gaseous SnMe(NMe2)2, name: bis(dimethylamido)(methyl)tin by G0W0@ωB97X-D3(BJ)//ωB97X-D3(BJ) (remark: not checked against measurements) => binding energy of occupied level 1 (counted from the highest, with levels of like energy grouped) 7.0 eV, binding energy of occupied level 2 (counted from the highest, with levels of like energy grouped) 7.7 eV, binding energy of occupied level 3 (counted from the highest, with levels of like energy grouped) 8.3 eV, binding energy of occupied level 4 (counted from the highest, with levels of like energy grouped) 8.4 eV, binding energy of occupied level 5 (counted from the highest, with levels of like energy grouped) 9.2 eV, binding energy of occupied level 6 (counted from the highest, with levels of like energy grouped) 10.3 eV
ZnTe (F-43m), Cl on Te's site next to P on Te's site, charge 0, Cs symmetry, local vibrational mode: the 3rd highest of 9, mainly a stretch of Zn-P by HSE06 at r2SCAN's lattice => harmonic wavenumber (64-site cell, one k-point) 324 cm-1
amorphous 1:4:1 indium-gallium-zinc oxide, O atom (neighbours Ga at 1.84 Å (which has 4 O), Ga at 1.89 Å (5 O), Ga at 2.22 Å (5 O); 3.43 Å from the defect) at an O vacancy (charge 0; the missing O was bonded to 3 Ga; nearest metals Ga at 1.5 Å, Ga at 1.6 Å, Ga at 2.6 Å, Ga at 3.5 Å and Zn at 3.5 Å) by r²SCAN (remark: such values missed their lab check; a learned potential made the glass) => quadrupole coupling C_Q of ¹⁷O 5.09 MHz, field-gradient asymmetry η 0.60
amorphous In-Zn oxide (In:Zn = 2:1), O atom (neighbours In at 2.09 Å (which has 5 O), In at 2.13 Å (6 O), In at 2.22 Å (6 O), In at 2.23 Å (6 O)), defect-free, quenched sample 2, 1 eV broadening, energy scale calibrated to ZnO's measured peak by r2SCAN with half a core hole (remark: not checked against measurements; a learned potential made the glass) => peak cross-section of the O K-edge absorption (1st of 3 peaks) 1.38 Mb, peak cross-section of the O K-edge absorption (2nd of 3 peaks) 1.01 Mb, peak cross-section of the O K-edge absorption (3rd of 3 peaks) 0.81 Mb
alpha-Al2O3 (R-3c), interstitial Ta, charge +1, spin 1, about S6 symmetry, nucleus: Al with 6 O at 1.83 to 1.98 Å, 3.69 Å from the atom with the most spin, mean of 6 alike by DD-PBE0 on HSE06 geometries => net spin on the atom (in its Voronoi cell) 0.003 electrons
amorphous 5:1:3 indium-gallium-zinc oxide, In atom (bonded to 5 O; to 4 O without the defect; 3.76 Å from the defect) at an O vacancy holding one H (charge -1; as H on metal; the missing O was bonded to 4 In; nearest metals In at 1.8 Å, In at 1.9 Å, In at 2.1 Å, In at 2.8 Å and Ga at 3.7 Å) by LAK on r2SCAN geometries (remark: such values missed their lab check, which had only other elements; a learned potential made the glass; it may ionize in a larger cell; metals trap two of the electrons, and in HSE06 such forms are almost never as stable as charge +1) => quadrupole coupling C_Q of ¹¹⁵In 200 MHz
otherwise H-passivated Si(001)-2×1 surface, reaction H2Se(g) → SeH* + H* (dissociative adsorption) at neighbouring atoms of two dimers in one row (bare Si and bare Si), 2.36 nm² simulation cell by r2SCAN+rVV10 (remark: not checked against measurements) => adsorption energy before reaction (negative if bound) -0.66 eV, reaction energy (from the separated reactants to the product) -2.97 eV
Si2H6* → 2 SiH3* step on the Si-terminated NbSi2(10-12) surface at a precoverage of 7.8 CH3 per nm², periodic surface cell of 1.53 square nanometres by r2SCAN+rVV10//rev-vdW-DF2 (remark: not checked against measurements; the surface itself rearranges; an adsorbed state may be short-lived; it may split as it lands; the layer rearranges into a higher form than its reference, and a lower one may exist; may include a further rebuilding of the surface) => reaction energy (each species adsorbed separately) -0.61 eV
Al7BN8 (Cm), Re on Al's site, an ordered alloy, on the 4b site with 4 N neighbours at a mean 1.90 Å, with the pure elements as reservoirs by r2SCAN with HSE06 band edges (remark: not checked against measurements) => formation energy with Fermi level in mid gap 6.03 eV, most stable charge with Fermi level in mid gap 1 e
reactant complex of the gas-phase abstraction TaH3Cp2 + NH2 → TaH2Cp2 + NH3, multiplicity = 2 by PW6B95-D3(BJ)//ωB97X-D3(BJ) (remark: not checked against measurements; strong spin-orbit coupling is left out) => enthalpy at 298 K relative to the separated reactants -16.0 kJ/mol
unsupported 8-cation-layer (011) slab cleaved from ferroelectric o-HfO2 (Pca21), polar axis along c, 5 H2O adsorbed on each surface per 37 Å² cell by one-shot HSE06 on r2SCAN+rVV10 orbitals and geometries (remark: the same calculation in r2SCAN+rVV10 missed its lab check; includes the effect of the field from its faces' net charge; the bare film is only metastable) => energy change from the bare film (per H2O taken up, negative if favorable) -0.991 eV
antiferrodistortive strontium titanium oxide, substitutional Hg impurity at the Ti site (Hg_Ti), net spin moment: 1 μB for charge +1, 0 μB for charge 0, metastable defect configuration for charge +1 by r²SCAN (remark: one charge is never the lowest (negative U); depends on the cell's size; may include a distortion of the host itself; such values missed their lab check) => emission width at 0 K (electron capture at charge +1) 0.42 eV